r2SCAN+rVV10 predicts that the reaction O-H* + Ta(OEt)5 → O-Ta(OEt)4* + EtOH (first ligand exchange) on hydroxylated α-Al2O3(0001) surface bearing 15.3 bridging OH per nm² (lateral cell size 1.37 nm²) has a length of the new Ta-O bond in the product of 1.88 Å.